First-principles data

| crystal | symmetry | method | result |
|---|---|---|---|
| ordered Mg₀.₅Zn₀.₅SiP₂ | P2₁, #4 | DFT (PBE) | mean atomic volume 20.3 Å³ per atom |
| PdPtSn8 | C222 | r2SCAN meta-GGA | PtSn₄–PdSn₄ mixing energy (Ccce endmembers as reference) 2.167 meV/atom |